First-principles data

Q: What does MGGAC give for CdMg2Se4Zn (P-42m)?
A: The hole mass (harmonic mean over directions) is 0.504 m_e.

Task: estimate the rSCAN result for Ag3AlGa2Se6 (C2).
Answer: hole mass (harmonic mean over directions) 0.242 m_e

Task: estimate the M11-L result for Ag2S2Sr (I4_1/amd) (remark: doubtful).
Answer: hole mass (harmonic mean over directions) 0.708 m_e

Q: What does DFT (r2SCAN) give for Pb4SSeSn2Te4 (Cm) (remark: doubtful)?
A: The hole mass (harmonic mean over directions) is 0.139 m_e.

Q: What does DFT (r2SCAN) give for F6GaSc (R-3) (remark: doubtful)?
A: The hole mass (harmonic mean over directions) is 7.942 m_e.

Q: What does DFT-PBEsol give for BiSe3Tl3 (R3m)?
A: The hole mass (harmonic mean over directions) is 0.275 m_e, the shear modulus (Hill average) is 8.50 GPa, the Young's modulus (Hill average) is 22.70 GPa, the elastic constant C11 is 38.51 GPa and the elastic constant C12 is 13.60 GPa.

Q: What does DFT (r2SCAN) give for CdNa2Se4Si (I-42m)?
A: The hole mass (harmonic mean over directions) is 0.926 m_e.

Q: What does DFT-PBEsol give for Ca3ZnO4 (Cmmm) (remark: doubtful)?
A: The hole mass (harmonic mean over directions) is 0.975 m_e.

Task: estimate the WC result for FH2Li3 (P-3m1).
Answer: hole mass (harmonic mean over directions) 1.041 m_e

Q: What does optB88-vdW give for S5Se3Sn3Zr (R3m) (remark: doubtful: the gap is so narrow that the bands may be inverted)?
A: The hole mass (harmonic mean over directions) is 0.354 m_e.

Q: What does v2-sregTM give for Sb2S2Se (R3m)?
A: The hole mass (harmonic mean over directions) is 0.815 m_e.

Q: What does optB88-vdW give for ordered Ga0.8Al0.2P (R3m)?
A: The hole mass (harmonic mean over directions) is 0.227 m_e.

Task: estimate the hybrid DFT (HSE06) result for AsGeSb3SiZn2 (P1).
Answer: hole mass (harmonic mean over directions) 0.120 m_e and energy of mixing from Zn2GeSiAs4 and Zn2GeSiSb4 in the I-4 structure 14.15 meV/atom

Q: What does DFT (LDA) give for Cl4CuSc (I-4) (remark: doubtful)?
A: The hole mass (harmonic mean over directions) is 3.923 m_e.

Task: estimate the BLYP+D3 result for H4Na4S3Te (Cm) (remark: doubtful).
Answer: hole mass (harmonic mean over directions) 1.110 m_e

Task: estimate the DFT (r2SCAN) result for CrF6Sb (R-3).
Answer: hole mass (harmonic mean over directions) 3.612 m_e

Q: What does optB88-vdW give for AsCaCs (P4/nmm) (remark: doubtful)?
A: The hole mass (harmonic mean over directions) is 1.140 m_e.

Task: estimate the DFT (LDA) result for ordered Ge0.7Si0.3 (Imm2).
Answer: hole mass (harmonic mean over directions) 0.131 m_e

Q: What does DFT (r2SCAN) give for BeZn5Se6 (P3m1)?
A: The hole mass (harmonic mean over directions) is 0.372 m_e.

Q: What does DFT (r2SCAN) give for AlKO8Se2 (C2/m) (remark: doubtful)?
A: The hole mass (harmonic mean over directions) is 2.401 m_e.

Q: What does r2SCAN+D3(BJ) give for MoO10Si2W (P-1) (remark: doubtful)?
A: The hole mass (harmonic mean over directions) is 4.090 m_e.

Task: estimate the DFT-PBEsol result for SrCdS2O8 (R-3) (remark: doubtful).
Answer: hole mass (harmonic mean over directions) 3.020 m_e

Task: estimate the DFT-PBEsol result for Ca2H5Ir (I4mm).
Answer: hole mass (harmonic mean over directions) 1.017 m_e, shear modulus (Hill average) 38.85 GPa, Young's modulus (Hill average) 94.32 GPa, elastic constant C11 99.86 GPa and elastic constant C12 36.24 GPa

Task: estimate the DFT (r2SCAN) result for Cd3HgSSe2Te (Cm).
Answer: hole mass (harmonic mean over directions) 0.197 m_e, highest zone-centre vibration of the computed cell 261.9 cm⁻¹ and energy of mixing from Cd4SSe2Te and Hg4SSe2Te in the I-42m structure 2.736 meV/atom